With r²SCAN, we obtain for GaO2PS2 (P1) an electron density of states mass of 2.0 m_e, an effective density of conduction states at 300 K of 7.3e+19 per cm³, a distance to the next conduction band of 0.88 eV, a hole mass of 1.4 m_e, a hole density of states mass of 1.5 m_e and an effective density of valence states at 300 K of 4.7e+19 per cm³.

With r2SCAN shifted to the HSE06 gap, we obtain for Cu3Li2O14Se4 (C2/c) a refractive index at 589 nm (at 18° from c) of 1.74, a refractive index at 589 nm (at 21° from a) of 1.89 and a refractive index at 589 nm (along b) of 1.90.